r2SCAN + T-matrix and Boltzmann transport run on corundum-type Ga2O3, S_O, neutral charge state, defect density 1×10²⁰ cm⁻³ (remark: this method missed its lab check) finished: ⟨τ_ph-def⁻¹⟩ at 1.5 THz (IFC perturbation only) = 1.1 ns⁻¹, ⟨τ_ph-def⁻¹⟩ at 2 THz (IFC perturbation only) = 4.2 ns⁻¹, ⟨τ_ph-def⁻¹⟩ at 3 THz (IFC perturbation only) = 75 ns⁻¹, ⟨τ_ph-def⁻¹⟩ at 4 THz (IFC perturbation only) = 89 ns⁻¹, ⟨τ_ph-def⁻¹⟩ at 6 THz (IFC perturbation only) = 76 ns⁻¹, ⟨τ_ph-def⁻¹⟩ at 8 THz (IFC perturbation only) = 120 ns⁻¹
ωB97X-D3(BJ) run on pre-reaction complex for the gas-phase abstraction reaction HfF4 + SiCl3 → HfF3 + SiCl3F, spin doublet finished: length of the Hf–F bond that is cleaved in the reaction = 1.94 Å, Mayer bond order (MBO) of the Hf–F bond cleaved during the reaction = 0.85, Si–F distance (bond formed in the reaction) = 2.78 Å, Mayer bond order for the silicon–fluorine bond established in the course of the reaction = 0.06
r2SCAN run on Hf0.5Zr0.5O2 in the polar orthorhombic Pca2_1 phase, (101) film with ε_xx = ε_yy = -3% in the film plane, one Hf16Zr16O64 SQS supercell, homogeneous reversal, former spacer layers carrying the polarization afterwards and former polar layers acting as spacers (remark: not checked against measurements) finished: ½ΔP on switching, c-axis component = 57.9 μC/cm2
r2SCAN+rVV10 run on perovskite SrZrO3 with 1 Bi and 1 K for Sr per 8 formula units, minimum-energy configuration among those sampled, fully optimized, P1 symmetry, a ≤ b ≤ c in pseudocubic notation (remark: not checked against measurements; functionals give different space groups; the cell is polar, so this may be a frozen ferroelectric's response; includes local shifts around the defects) finished: ionic dipole moment per unit volume from formal charges = 9.0 μC/cm2
HSE06 run on V_O defect in amorphous In-Ga-Zn oxide, In/Ga/Zn = 5/1/6, average over 3 sites, each O site surrounded by 1 In + 3 Zn (remark: a learned potential made the glass; not checked against measurements) finished: lowest single-hop migration barrier of the vacancy in charge state +2 = 0.48 eV
RPBE on r2SCAN geometries run on NiSi2 (#225), dissolved Cu, rich limits from the elemental reference phases or the onset of spontaneous vacancy formation, neglecting secondary compound phases (remark: not checked against measurements) finished: Q_int (equilibrium, Ni-rich, from the most stable site) = 3.98 eV, Q_int (equilibrium, Si-rich, from the most stable site) = 3.51 eV
HSE06 on r2SCAN geometries run on a-InGaZnO (In:Ga:Zn = 4:1:1), O atom (neighbours In at 2.03 Å (which has 5 O), In at 2.12 Å (5 O), In at 2.16 Å (5 O); 2.71 Å from the defect) at an O vacancy holding one H (charge +1; as H on metal; the missing O was bonded to 3 In; nearest metals In at 2.1 Å, In at 2.3 Å, In at 2.5 Å, In at 3.1 Å and In at 3.2 Å) (remark: such values missed their lab check; a learned potential made the glass) finished: ¹⁷O C_Q = 5.60 MHz, η_Q = 0.39
optB88-vdW on rev-vdW-DF2 geometries run on uncovered (10-10) surface of hexagonal wurtzite-type ZnO, ordered monolayer of the amine C8H19N (R-NH2 → RNH2*, R = octyl) (remark: this kind of calculation missed its lab check) finished: SAM packing density with the lowest energy per adsorbate (2.98 vs 3.98 vs 4.47) = 2.98 molecules/nm²
G0W0@ωB97X-D3(BJ)//ωB97X-D3(BJ) run on gaseous ZnEt(SiMe3), name: ethyl(trimethylsilyl)zinc (remark: not checked against measurements) finished: binding energy of occupied level 8, counted from the highest, with levels of like energy grouped = 14.3 eV, binding energy of occupied level 9, counted from the highest, with levels of like energy grouped = 14.7 eV, binding energy of occupied level 10, counted from the highest, with levels of like energy grouped = 15.2 eV, binding energy of occupied level 11, counted from the highest, with levels of like energy grouped = 16.3 eV, binding energy of occupied level 12, counted from the highest, with levels of like energy grouped = 16.4 eV, binding energy of occupied level 13, counted from the highest, with levels of like energy grouped = 19.6 eV
ωB97M-V/C-PCM//B3LYP-D4 run on aqueous cleavage of the Ge-Si bond of Ge(OH)2-Si on an edge of a ten-atom cage cut from silicon and capped with H, as on a (100) face, with Si elsewhere (a cluster model of SiGe) by water, adduct-free direct route in pure H₂O, 3 explicit waters in addition to the reactants (remark: this method missed its lab check; no saddle was found, so a constrained structure stands in for it) finished: free energy of activation for the first step (Ge–O bond formation with Ge–Si bond scission and H transfer) measured from the separated reactants at 25 °C = 137.5 kJ/mol
r2SCAN run on AlSc (#221), free-standing 0.45 nm diameter [110] nanowire, longitudinal transport at 300 K, one 4-atom Al2Sc2 unit per period (remark: not checked against measurements; magnetic here, unlike the bulk, perhaps spuriously; functionals differ widely on its moments; gapped, so only thermal carriers conduct and the value is very unsure) finished: ballistic Landauer conductance = 0.0001 G₀, ballistic conductance per unit cross-sectional area = 0.0001 ×10¹⁵ S/m², specific ballistic conductance (G/A) divided by its bulk value = 0.0002, σ/σ_bulk (same constant τ) = 0.000
r2SCAN+rVV10 run on α-quartz SiO2(0001) with a geminal silanol density of 9.7 nm⁻², Cl atom (bonded to Si; one of 2 alike) of intact adsorbed SiCl2, 0.70 nm⁻² coverage finished: bond length d(Cl-Si) = 2.15 Å, height relative to the topmost heavy atom of the surface before adsorption = 1.8 Å
DD-r2SCAN + one-dimensional multiphonon theory with HSE06 coupling run on cassiterite (O2Sn), Cr_Sn, total spin moment of 2 μB in the +2 charge state and 1 μB in the +1 charge state (remark: the spin is unsure; from an extrapolated curve; other routes probably dominate; such values missed their lab check badly, and real capture can be far faster) finished: direct multiphonon electron capture cross-section at 300 K, charge state +2 = 2.2e-24 cm²
r2SCAN+rVV10 on rescaled r2SCAN geometries run on Al2Pt (#225), O trapped at a vacancy of Al, O coordinated by 3 Al, one Pt displaced from its lattice site onto the Al sublattice (remark: not checked against measurements; the lowest interstitial has a host atom off its site, which may take a high barrier to reach; in the undisturbed crystal it would dissolve less, bind to vacancies more strongly and perhaps move faster) finished: E_b of interstitial O to the vacancy (no ZPE, E_b > 0 for attraction) = 0.34 eV, vacancy trap binding energy for the oxygen interstitial (attraction positive, r2SCAN ZPVE included) = 0.34 eV
r2SCAN run on Mg on Ga's site near the interface of amorphous HfO2 on amorphous InGa3Zn2O8, 0.5 Å into the amorphous InGa3Zn2O8 from interface 2, at a site bonded to 4 O (remark: one site in one model; involves a charge at which the stack's own anions bond to each other; the same calculation in HSE06 missed its lab check) finished: Fermi level above the amorphous InGa3Zn2O8 VBM at which charge states +1 and -1 have equal formation energy = 0.45 eV
r2SCAN on HSE06 geometries run on sapphire (Al2O3), Mg_Al–Y_Al pair, charge +2, spin 3/2, about C1 symmetry, nucleus: O with 3 Al at 1.90 to 1.95 Å, 1 O at 2.18 Å and 1 Mg at 2.41 Å, 2.79 Å from the atom with the most spin (remark: in a test radical the isotropic part was over 25% off the all-electron value) finished: isotropic hyperfine parameter a for ¹⁷O = -28.7 MHz, anisotropic ¹⁷O hyperfine coupling constant b (A∥ = a + 2b) = -30.2 MHz
r2SCAN run on tetragonal (P42/nmc) ZrO2 with Ca on 6.25% of the cation sites and Mo on 6.25% of the cation sites, stress-free, one quasi-random Zr28Ca2Mo2O64 cell (remark: not checked against measurements) finished: shortest lattice parameter of the pseudocubic cell = 5.108 Å, middle pseudocubic lattice parameter = 5.139 Å, longest edge of the pseudocubic cell = 5.221 Å
HSE06 on r2SCAN geometries run on amorphous indium-gallium oxide (2:1 In:Ga), O atom (bonded to 3 In at 2.06 to 2.11 Å), defect-free quenched configuration #4 (remark: such values missed their lab check; a learned potential made the glass) finished: ¹⁷O C_Q = 2.32 MHz
r2SCAN ΔSCF on r2SCAN+rVV10 geometries run on pristine Pt(111), surface Pt atom (bonded to 9 Pt, and to C and Ni of the adsorbate; 0.2 Å above the adsorbate-free surface's top heavy atom; one of 2 alike) beside the adsorbed product of the step Ni(CO)4 → Ni(CO)3* + CO*, 0.94 nm⁻² coverage (remark: its lab check passed, but had no case like this; the program warned about the relaxation's electronic state; the product may have lower forms) finished: Pt 4f7/2 BE (vs. E_F, one-point calibration to experiment) = 71.89 eV, Pt 4f7/2 core-level shift with respect to the substrate line = 0.83 eV, initial-state part of BE(Pt 4f7/2) − BE(substrate Pt 4f7/2) = 0.50 eV, Pt 4f7/2 core-level shift from the substrate line (final-state part only) = 0.33 eV
PBE0-D3(BJ)//ωB97X-D3(BJ) run on gas-phase ion-pair formation e⁻ + Ta(NtBu)(NMe2)3 → Ta(NtBu)(NMe2)2⁻ + NMe2⁺ (rearranged) + e⁻ (remark: not checked against measurements) finished: thermochemical onset at 0 K = 9.33 eV
r2SCAN+rVV10//rev-vdW-DF2 run on reaction MoBr* → Mo* + Br* on Mo/Si-terminated tetragonal MoSi2(110) (remark: this method puts whole depositions too far uphill) finished: ΔE_r (each adsorbed species calculated separately) = 0.75 eV
ωB97M-V//r2SCAN+rVV10 run on GaN(0001) at θ(F) = 0.75 ML with respect to top-layer Ga, reaction Ga(OCH3)* + F* + Si(CH3)3(OCH3)(g) → Ga(OCH3)2* + SiF(CH3)3(g) at a top Ga atom (originally bonded to 3 N and 3 F), in-plane supercell area: 1.40 nm2 (remark: not checked against measurements; the polar slab has an unscreened field) finished: ligand uptake energy (negative = exothermic) = -0.70 eV
r2SCAN run on Si on Hf's site near the interface of HfO2 on Si(001), 2.9 Å into the amorphous HfO2 from interface 2, the lower (001) face of Si against HfO2, at a site bonded to 6 O, Fermi level at the VBM of Si, against Si and hcp Hf (remark: one site in one model; includes a wider rearrangement of the stack; not converged with the cell's size; not checked against measurements) finished: E^f (q = 0) = 2.11 eV
HSE06 ΔSCF on r2SCAN geometries run on AsGa, Ga_As–O_As pair, charge +1, atom: As with 4 Ga at 2.48 to 2.58 Å, 3.6 Å from the defect (remark: such values missed their lab check; the ground state's spin is unsure; one k-point can split like atoms by about 0.3 eV) finished: As 3d core-level shift (CLS) referenced to the ideal bulk crystal = 0.35 eV
RPBE ΔSCF on r2SCAN+rVV10 geometries run on pristine Mo(110), C atom (bonded to 3 H and C; one of 6 alike) of intact adsorbed SiH2(NHtBu)2, 0.65 nm⁻² coverage (remark: its lab check passed, but had no case like this; at best metastable, as a reacted form is lower) finished: C 1s BE (vs. E_F, one-point calibration to experiment) = 284.67 eV
RPBE//rev-vdW-DF2 run on HCOO(ads) on Ru(0001) at a preadsorbed DMBD coverage of 1.3 nm⁻², 1.59 nm² cell, dmbd: 2,3-dimethylbutadiene (remark: the same calculation in rev-vdW-DF2 missed its lab check on clean surfaces; the clean surface's cell may differ in width) finished: ΔΔE_ads vs. clean surface (positive = weaker binding) = 0.04 eV
collision-limit rate theory on r2SCAN-D4//ωB97X-D3(BJ) run on the gas-phase ligand exchange NiHCl + BH3 → NiH2 + BH2Cl (remark: not checked against measurements; no saddle was found, and the real rate may be far lower; a ground state's spin is unsure; the pair may be trapped as a complex) finished: upper bound on log10(k_∞/cm³ molecule⁻¹ s⁻¹) at 100 °C = -15.6, upper bound on log10(k_∞/cm³ molecule⁻¹ s⁻¹) at 200 °C = -14.3, upper bound on log10(k_∞/cm³ molecule⁻¹ s⁻¹) at 300 °C = -13.3, upper bound on log10(k_∞/cm³ molecule⁻¹ s⁻¹) at 400 °C = -12.7
r2SCAN + T-matrix run on zinc-blende AlP (F-43m), Sn on P's site, charge -1 (remark: not checked against measurements; the defect's scattering is probably a little low; a charged defect's resonance can depend on the cell's size) finished: first (lowest) phonon-scattering resonance frequency, from phase shifts, whether sharp or broad = 2.5 THz
HSE06 run on an O vacancy with added NH near the interface of monoclinic HfO2(001) on amorphous SiO2, 0.7 Å into the monoclinic HfO2 from interface 1 (remark: one site in one model; the passivant doesn't stay bonded at the defect; includes a wider rearrangement of the stack; this method missed its lab check) finished: trap energy above the monoclinic HfO2 valence band, +6/+5 transition = 0.15 eV
PBE0-D3(BJ) on r2SCAN+rVV10 geometries run on a-HfAl2O5, reaction Al-O + HCl → Al-Cl + H-O of one molecule with one Al-O bond, single typical site, bond length 1.8 Å, target Al coordination: 5 O, leaving O coordination: 2 Al and 1 Hf, angles to the bond at O: 101°, 103° (remark: a learned potential made the glass; the molecule falls apart with no barrier; the attacked bond doesn't fully break) finished: computed Γ-point electronic gap of the cell in the reaction's final state = 6.27 eV
rev-vdW-DF2 run on substitutional Sc at a site 3.7 Å below the Rh(100) surface finished: vertical position of Sc above the clean surface's outermost atoms = -3.73 Å, off-site displacement of Sc = 0.01 Å, distance from the scandium atom to its nearest rhodium neighbor = 2.72 Å, Bader net atomic charge Q(Sc) = 1.43 e, max. host atom displacement = 0.08 Å
r2SCAN run on C dangling bond (backed by three C, a C on a Si site of the top layer) with added NH2 near the interface of SiO2 on the polar faces of 4H-SiC (model 4), 1.1 Å inside 4H-SiC from interface 1, SiO2/4H-SiC on the (0001) Si face (remark: one site in one model; its depth differs with its charge; this method missed its lab check) finished: N-H bond length, charge state 0 = 1.010 Å, ω_e of the N-H stretch, charge state 0 = 3574 cm^-1, anharmonic N–H stretching frequency, charge state 0 = 3431 cm^-1, harmonic N–D stretching frequency, charge state 0 = 2612 cm^-1, N-D stretch frequency including anharmonicity, defect charge 0 = 2535 cm^-1